First-principles data

At the DFT (LDA) level, Ag4Al3GaSe8 (P1) (remark: doubtful: it includes the strain energy of another functional's geometry) shows a mixing enthalpy with respect to Pna21 AgAlSe₂ and Pna21 AgGaSe₂ of 0.715 meV/atom.
According to MS-B86bl, ordered AgAl₀.₂₅Ga₀.₇₅Se₂ (P1, no. 1) (remark: doubtful: it includes the strain energy of another functional's geometry) has a mixing enthalpy with respect to Pna21 AgAlSe₂ and Pna21 AgGaSe₂ of 0.719 meV/atom.